| crystal | space group | case | functional | remark | result |
|---|---|---|---|---|---|
| Zn2CdMg2Se5 | #160 | (0001) plane strained biaxially by +0.5% | r2SCAN meta-GGA | - | strain energy per atom 0.402 meV per atom; ⟨σ∥⟩ (tension positive) 0.504 GPa |
| SnCdPb2Te4 | #160 | uniaxially strained by +2% along [0001], zero transverse strain | SevenNet-l3i5 (machine-learned potential) | - | strain energy per atom 2.302 meV per atom; stress along the uniaxial loading direction (positive for tension) 1.094 GPa |
| Ni2CoFe | #123 | (001) plane strained biaxially by -2% | MEAM (force field) | - | strain energy per atom 8.763 meV per atom; ⟨σ∥⟩ (tension positive) -6.371 GPa |
| GaAl2P2As | I-4m2 | +4.5% uniaxial strain along [110] | rSCAN | - | strain energy per atom 12.80 meV per atom; stress along the uniaxial loading direction (positive for tension) 4.505 GPa |
| GaInPSb | #25 | (100) plane strained biaxially by +3% | MS0 | - | strain energy per atom 20.16 meV per atom; ⟨σ∥⟩ (tension positive) 3.722 GPa |
| Rb2CsAt3 | #164 | (0001) plane strained biaxially by +0.5% | rSCAN | - | strain energy per atom 0.084 meV per atom; ⟨σ∥⟩ (tension positive) 0.051 GPa |
| Cu5Ag | #123 | -1.5% [110] uniaxial strain | WC | doubtful: the k-mesh, or the interpolation on it, may be too coarse | strain energy per atom 1.096 meV per atom; stress along the uniaxial loading direction (positive for tension) -1.204 GPa |
| Al3P2As | #44 | (100) plane strained biaxially by +1% | GFN1-xTB (tight binding) | - | strain energy per atom 1.828 meV per atom; ⟨σ∥⟩ (tension positive) 1.348 GPa |
| 2H-WSe2 | - | (0001) plane strained biaxially by +0.75% | rev-vdW-DF2 | - | strain energy per atom 1.334 meV per atom; ⟨σ∥⟩ (tension positive) 1.634 GPa |
| ordered InP0.5As0.5 | #156 | (0001)-plane biaxial strain: +2.4%, cell clamped out of plane | OFR2 | - | strain energy per atom 12.79 meV per atom; ⟨σ∥⟩ (tension positive) 3.264 GPa |
| K2RbBiF6 | R3 | +3% biaxial strain in the (11-20) plane, other dimensions held | r2SCAN meta-GGA | - | strain energy per atom 5.954 meV per atom; ⟨σ∥⟩ (tension positive) 1.450 GPa |
| Ag2Ga2S3Te | C2 | -1.5% biaxial strain in the (010) plane | PET-OMat-S (machine-learned potential) | - | strain energy per atom 1.916 meV per atom; ⟨σ∥⟩ (tension positive) -0.880 GPa |